First-principles data

Calculations on tetrakis(dimethylamido)hafnium adsorbed on a full inhibitor layer of 3-hexyne (bound by hexyne → C6H9* + ½ H2; 3.3 per nm²) on Mo(110) (clean surface) (surface cell area 1.54 nm²) with transition-state theory on r2SCAN+rVV10 (remark: not checked against measurements; with estimated vibrations) yield a molecular desorption activation energy from the local Arrhenius slope at 250 °C of 0.65 eV, a log10(ν_des / s⁻¹) for desorption of the intact molecule at 250 °C of 19.1, a log10(k_des/s⁻¹) for molecular desorption at 150 °C of 11.3 and a log10(k_des/s⁻¹) for molecular desorption at 250 °C of 12.8.
Calculations on aniline adsorbed on Co(0001) precovered with one monolayer of H in threefold fcc hollows (surface cell area 0.84 nm²) with transition-state theory on optB88-vdW//r2SCAN+rVV10 (remark: not checked against measurements) yield a molecular desorption activation energy from the local Arrhenius slope at 250 °C of 0.67 eV, a log10(k_des/s⁻¹) for molecular desorption at 150 °C of 8.6, a log10(k_des/s⁻¹) for molecular desorption at 250 °C of 10.1, a log10(k_des/s⁻¹) for molecular desorption at 350 °C of 11.2 and a log10(k_des/s⁻¹) for molecular desorption at 450 °C of 11.9.
With transition-state theory on optB88-vdW//r2SCAN+rVV10, we obtain for MoOF4 adsorbed on a full inhibitor layer of acetic acid (bound by AcOH + OH* → C2H3O2* + H2O; 5.4 per nm²), less one molecule per cell, on amorphous Al2O3 with 7.2 OH/nm² (surface cell area 1.11 nm²) (remark: not checked against measurements; a better pose may have been missed; one patch of a glass that a learned potential made; the reference layer relaxed to a lower form; the slab has a lower form; with estimated vibrations) a molecular desorption activation energy from the local Arrhenius slope at 400 °C of 1.00 eV, a log10(k_des/s⁻¹) for molecular desorption at 250 °C of 8.4, a log10(k_des/s⁻¹) for molecular desorption at 400 °C of 10.5 and a log10(k_des/s⁻¹) for molecular desorption at 550 °C of 11.9.
With transition-state theory on r2SCAN+rVV10, we obtain for MoCl5 adsorbed on a full inhibitor layer of acetic acid (bound by AcOH + OH* → C2H3O2* + H2O; 5.6 per nm²), less one molecule per cell, on Cu2O(100) with 5.6×10¹⁴ cm⁻² bridging OH (copper native oxide model) (surface cell area 1.43 nm²) (remark: not checked against measurements; with estimated vibrations) a molecular desorption activation energy from the local Arrhenius slope at 400 °C of 1.87 eV, a log10(ν_des / s⁻¹) for desorption of the intact molecule at 400 °C of 17.7, a log10(k_des/s⁻¹) for molecular desorption at 250 °C of -0.4, a log10(k_des/s⁻¹) for molecular desorption at 400 °C of 3.7 and a log10(k_des/s⁻¹) for molecular desorption at 550 °C of 6.2.
Calculations on tricarbonyl(2,3-dimethylbutadiene)ruthenium adsorbed on a full inhibitor layer of acetic acid (bound by AcOH + NH2* → C2H3O2* + NH3; 4.3 per nm²), less one molecule per cell, on amorphous Si3N4 with 4.3 NH2 and 4.3 NH per 100 Å² of surface (surface cell area 1.16 nm²) with transition-state theory on r2SCAN+rVV10 (remark: not checked against measurements; one patch of a glass that a learned potential made; the slab has a lower form; with estimated vibrations) yield a molecular desorption activation energy from the local Arrhenius slope at 250 °C of 0.67 eV, a log10(ν_des / s⁻¹) for desorption of the intact molecule at 250 °C of 18.4, a log10(k_des/s⁻¹) for molecular desorption at 150 °C of 10.5, a log10(k_des/s⁻¹) for molecular desorption at 250 °C of 12.0 and a log10(k_des/s⁻¹) for molecular desorption at 350 °C of 13.0.
With transition-state theory on HSE06-D3(BJ)//r2SCAN+rVV10, we obtain for tetrakis(dimethylamido)hafnium adsorbed on a full inhibitor layer of ethanol (bound by EtOH + OH* → C2H5O* + H2O; 3.4 per nm²) on native oxide of molybdenum, modeled as amorphous MoO3 with 4.1 OH per nm² (surface cell area 1.46 nm²) (remark: not checked against measurements; one patch of a glass that a learned potential made; with estimated vibrations) a molecular desorption activation energy from the local Arrhenius slope at 250 °C of 1.58 eV, a log10(k_des/s⁻¹) for molecular desorption at 150 °C of 1.5, a log10(k_des/s⁻¹) for molecular desorption at 250 °C of 5.2 and a log10(k_des/s⁻¹) for molecular desorption at 350 °C of 7.6.
Calculations on tricarbonyl(trimethylenemethane)ruthenium adsorbed on a full inhibitor layer of acetic acid (bound by AcOH + OH* → C2H3O2* + H2O; 3.8 per nm²) on disordered RuO2 layer on Ru(0001), with 3.8 OH per nm² (a model of ruthenium's native oxide) (1.57 nm² cell) with transition-state theory on r2SCAN+rVV10 (remark: not checked against measurements; one patch of a glass that a learned potential made; with estimated vibrations) yield a molecular desorption activation energy from the local Arrhenius slope at 250 °C of 0.76 eV, a log10(ν_des / s⁻¹) for desorption of the intact molecule at 250 °C of 17.6, a log10(k_des/s⁻¹) for molecular desorption at 150 °C of 8.5, a log10(k_des/s⁻¹) for molecular desorption at 250 °C of 10.3 and a log10(k_des/s⁻¹) for molecular desorption at 350 °C of 11.4.
Calculations on benzoic acid adsorbed on amorphous SiO2 with 4.1 OH/nm² (surface cell area 1.45 nm²) with transition-state theory on HSE06-D3(BJ)//r2SCAN+rVV10 (remark: not checked against measurements; one patch of a glass that a learned potential made; the slab has a lower form) yield a molecular desorption activation energy from the local Arrhenius slope at 250 °C of 1.44 eV, a log10(k_des/s⁻¹) for molecular desorption at 150 °C of 2.1, a log10(k_des/s⁻¹) for molecular desorption at 250 °C of 5.4, a log10(k_des/s⁻¹) for molecular desorption at 350 °C of 7.6 and a log10(k_des/s⁻¹) for molecular desorption at 450 °C of 9.2.